DFT results

r2SCAN+rVV10 gives MgB₂O₄ (100) (space group No. 15) a specific surface energy of 0.71 J m-2.
r2SCAN+rVV10 predicts that the (100) surface of Ca2PrZn (space group I4/mmm) has a specific surface energy of 0.79 J m-2.
r²SCAN gives LaNb₂Ge₂ (001) (space group No. 139) a specific surface energy of 1.58 J m-2.
r²SCAN gives Ni₂Se₃ (11-22) (space group No. 163) a specific surface energy of 0.55 J m-2.